Simulation summary

We ran ωB97M(2)//PBE0-D3(BJ) on the gas-phase reaction Hf(OtBu)4 + H2S → Hf(OtBu)3(SH) + tBuOH (remark: not checked against measurements; the saddle lies below the separated products; the barrier from the reactants' complex may be much higher) and found that its enthalpy of activation at 298 K (one step, relative to separated reactants) is 6.8 kJ mol⁻¹.
We ran binary-encounter-Bethe (BEB) theory on Hartree-Fock orbitals with an ωB97M-V threshold on gaseous GeOBr2 (name: dibromooxogermanium) (remark: not checked against measurements) and found that its maximum of the total ionization cross section σ_ion(E) for electron collisions is 11.6 Å² and its electron energy E_max at peak ionization cross section is 70 eV.
When the reaction O-H* + MoO2(acac)2 → O-MoO2(acac)* + Hacac (MoO2(acac)2 = bis(acetylacetonato)dioxomolybdenum) on model native oxide of Mo: a-MoO3, 4.1 OH nm⁻² (1.46 nm² surface unit cell) is calculated with rev-vdW-DF2//r²SCAN+rVV10 (remark: not checked against measurements; one patch of a glass that a learned potential made), the ΔEr for forming the adsorbed products from the non-interacting reactants is -0.99 eV.
We ran one-shot HSE06 on r²SCAN+rVV10 orbitals and geometries on a slab model of the tetragonal ZrO2 (001) surface (P42/nmc, free-standing, 6 cation layers) (indices based on a 3.6 × 3.6 × 5.2 Å unit cell, +3% in-plane biaxial strain, no adsorbates, symmetry imposed) (remark: this method missed its lab check; keeps its phase only while its symmetry is held; the k-mesh can miss a band edge) and found that its IP (bulk VBM, average of both sides) is 8.41 eV.